Calculated properties

Sc₂Fe₃Al in P6₃/mmc, #194 was studied in r²SCAN + SOC, where its MAE/V equals 0.44 MJ/m³ and its magneto-crystalline anisotropy energy E_MCA equals 0.083 meV per magnetic atom. Within DFT-r2SCAN, Y₃PdZn in Fmmm, #69 is found to have a Vzz(Pd) of 6.57 ×10²¹ V/m², an EFG asymmetry parameter η at the Pd site of 0.73, a Pd quadrupolar coupling magnitude of 105 MHz, a maximum palladium nuclear quadrupole resonance (NQR) frequency of 29.0 MHz, a Vzz(Zn) of -0.16 ×10²¹ V/m² and an EFG asymmetry parameter η at the Zn site of 1. gittinsite (CaZrSi₂O₇) was studied in DFT-r2SCAN, where its root-mean-square displacement of calcium atoms along a at 298 K equals 0.097 angstrom, its rms displacement u_rms of Ca along [010] at T = 298 K equals 0.072 angstrom, its rms vibrational amplitude of calcium in the c direction at 298 K equals 0.130 angstrom, its root-mean-square displacement of zirconium atoms along a at 298 K equals 0.060 angstrom, its rms displacement u_rms of Zr along [010] at T = 298 K equals 0.059 angstrom and its rms vibrational amplitude of zirconium in the c direction at 298 K equals 0.061 angstrom. Within r²SCAN + SOC, Nb₃Co₈Pt in P3m1, #156 is found to have a MAE/V of 0.39 MJ/m³, a magneto-crystalline anisotropy energy E_MCA of 0.047 meV per magnetic atom, a magnetocrystalline anisotropy field μ₀H_A of 0.93 T, a magnetic hardness parameter κ of 0.67 and a theoretical maximum energy product of 219 kJ/m³.